First-principles data

- formation of MoF$_{4}$* and N* from MoNF$_{4}$* on the Mo/N-terminated β-Mo$_{2}$N(001) slab: harmonic transition-state theory on optB88-vdW//rev-vdW-DF2 (remark: the same calculation in rev-vdW-DF2 missed its lab check on barriers) log10 of the forward rate constant in s⁻¹ (200 °C) -2.3, log10 of the forward rate constant in s⁻¹ (300 °C) 0.5, log10 of the forward rate constant in s⁻¹ (400 °C) 2.5, log10 of the backward rate constant in s⁻¹ (300 °C, per site at unit coverages) -2.7